[r2SCAN molecular dynamics] amorphous HfO2 with 6.7 OH per 100 Å², then with 3.3 OH per 100 Å² replaced by Br, recoil ejection of Hf from the surface, kick along the outward normal to the Hf atom, which has 5 Hf-O and 2 Hf-Br bonds to the surface and lies 3.55 Å below the highest atom, 1.19 nm² cell at 0 K, one trajectory after a recoil of 22.43 eV, the departing fragment being the kicked atoms with any ligands that hung on them, less any that have broken away (remark: may be off, as the trajectory didn't conserve energy well; a learned potential made the glass): magnetic moment within the departing fragment's atomic spheres (at 11.8 fs) = 0.00 μB, magnetic moment within the departing fragment's atomic spheres (at 22.3 fs) = 0.00 μB, magnetic moment within the departing fragment's atomic spheres (at 35.8 fs) = 0.00 μB, magnetic moment within the departing fragment's atomic spheres (at 49.3 fs) = 0.00 μB, magnetic moment within the departing fragment's atomic spheres (at 64.64 fs) = 0.00 μB, magnetic moment within the departing fragment's atomic spheres (at 80.17 fs) = 0.00 μB
[r2SCAN molecular dynamics] rearranged form of amorphous Al2O3 with OH, then modified (added HF: 3.6 per nm²), recoil ejection of AlF from the surface, kick along the outward normal to the group AlF as a whole with ligands that it shared with its neighbours, which has 5 Al-O and 1 F-Al bonds to the surface and whose Al lies 3.63 Å below the highest atom, 1.11 nm² cell at 0 K, one trajectory after a recoil of 24.94 eV, the departing fragment being the kicked atoms with any ligands that hung on them, less any that have broken away (remark: a learned potential made the glass): magnetic moment within the departing fragment's atomic spheres (at 52.89 fs) = 0.00 μB, magnetic moment within the departing fragment's atomic spheres (at 68.97 fs) = 0.09 μB, magnetic moment within the departing fragment's atomic spheres (at 90.73 fs) = 0.23 μB, magnetic moment within the departing fragment's atomic spheres (at 127.37 fs) = 0.25 μB
[r2SCAN molecular dynamics] Cl-covered GaN(0001), θ = 0.75 per top Ga atom, recoil ejection of Ga from the surface, kick along the outward normal to the Ga atom, which has 3 Ga-N and 2 Ga-Cl bonds to the surface and lies 2.12 Å below the highest atom, 1.05 nm² cell at 0 K, one trajectory after a recoil of 7.093 eV, the departing fragment being the kicked atoms with any ligands that hung on them, less any that have broken away (remark: may be off, as the trajectory didn't conserve energy well): magnetic moment within the departing fragment's atomic spheres (at 219.34 fs) = 0.00 μB, magnetic moment within the departing fragment's atomic spheres (at 373.72 fs) = 0.00 μB, magnetic moment within the departing fragment's atomic spheres (at 424.24 fs) = 0.00 μB, magnetic moment within the departing fragment's atomic spheres (at 488.8 fs) = 0.00 μB
[r2SCAN molecular dynamics] H-passivated Si(111) (one H per top-layer Si) after substitution of I for H at 7.8 nm⁻², recoil ejection of SiI from the surface, kick along the outward normal to the group SiI as a whole, which has 3 Si-Si bonds to the surface and whose Si lies 2.45 Å below the highest atom, 1.15 nm² cell at 0 K, one trajectory after a recoil of 29.07 eV, the departing fragment being the kicked atoms with any ligands that hung on them, less any that have broken away: magnetic moment within the departing fragment's atomic spheres (at 64.35 fs) = 0.06 μB, magnetic moment within the departing fragment's atomic spheres (at 74.16 fs) = 0.02 μB, magnetic moment within the departing fragment's atomic spheres (at 121.66 fs) = 0.48 μB, magnetic moment within the departing fragment's atomic spheres (at 137.27 fs) = 0.51 μB